{"compound": "BiY3Pb4O14", "space_group": "R-3m", "method": "r²SCAN", "energy above hull [meV/atom]": 4, "cohesive energy [eV/atom]": 5.00, "density [g/cm³]": 8.24, "formation energy with spin-orbit coupling [eV/atom]": -1.950}
{"compound": "AlGaNi2Ti2Li2", "space_group": "P-4m2", "method": "r²SCAN", "field gradient Vzz (Al) [×10²¹ V/m²]": -0.105, "field gradient's asymmetry (Al)": 0.00, "quadrupole coupling size (Al) [MHz]": 0.371, "highest NQR line (Al) [MHz]": 0.111}
{"compound": "In3Hf2Mg3", "space_group": "Pmmm", "method": "r²SCAN", "remark": "metallic, and in good metals electrons carry most of the heat", "bulk over shear modulus": 1.48, "longitudinal sound speed [km/s]": 4.41, "transverse sound speed [km/s]": 2.63, "mean sound speed [km/s]": 2.91, "Debye temperature [K]": 314, "minimum lattice thermal conductivity [W/(m K)]": 0.71}
{"compound": "RuMn2Cr", "space_group": "Fm-3m", "method": "r²SCAN", "reflectance (450 nm) [%]": 51, "reflectance (550 nm) [%]": 45, "reflectance (633 nm) [%]": 50, "reflectance (650 nm) [%]": 52}
{"compound": "Pu3NaCs2O12", "space_group": "R-3m", "method": "HSE06", "calculated band gap [eV]": 2.4}
{"compound": "Ti5Si3O", "space_group": "P63/mcm", "method": "r²SCAN", "remark": "metallic, and in good metals electrons carry most of the heat", "electronic thermal conductivity by Wiedemann Franz at 300 K [W/(m K)]": 15, "bulk over shear modulus": 1.38, "longitudinal sound speed [km/s]": 8.58, "transverse sound speed [km/s]": 5.21, "mean sound speed [km/s]": 5.75, "Debye temperature [K]": 719, "minimum lattice thermal conductivity [W/(m K)]": 1.9}
{"compound": "Al2Ru3Mn", "space_group": "Cmmm", "method": "r²SCAN", "states at the Fermi level per eV per atom of its element (Mn 3d)": 0.30, "states at the Fermi level per eV per atom of its element (Ru 4d)": 0.73, "states at the Fermi level per eV per atom of its element (Al 3p)": 0.14}
{"compound": "CuKRb2F6", "space_group": "Fm-3m", "method": "r²SCAN", "electron density of states mass [m_e]": 31, "effective density of conduction states at 300 K [per cm³]": 4.3e+21, "distance to the next conduction band of its spin [eV]": 0.00, "hole density of states mass [m_e]": 38, "effective density of valence states at 300 K [per cm³]": 5.9e+21, "distance to the next valence band of its spin [eV]": 0.00}
{"compound": "gamma-GeTe", "method": "r²SCAN+rVV10", "mean Bader basin volume (Ge) [Å³]": 20.5, "mean Bader basin volume (Te) [Å³]": 32.9}
{"compound": "MgCuBi2Ba2F14", "space_group": "C2/c", "method": "r²SCAN+U", "volume [Å³ per atom]": 15}
{"compound": "Y4BBr6", "space_group": "Pbam", "method": "r²SCAN+rVV10", "energy of formation [eV per atom]": -1.8}
{"compound": "AuPd3Fe", "space_group": "C2/c", "method": "r²SCAN", "electrons per atom (filled shells, Fe 3d)": 6.4, "band centre from the Fermi level (filled shells, Fe 3d) [eV]": -3.85, "electrons per atom (filled shells, Pd 4d)": 9.4, "band centre from the Fermi level (filled shells, Pd 4d) [eV]": -2.70, "electrons per atom (filled shells, Au 5d)": 9.7, "band centre from the Fermi level (filled shells, Au 5d) [eV]": -4.59}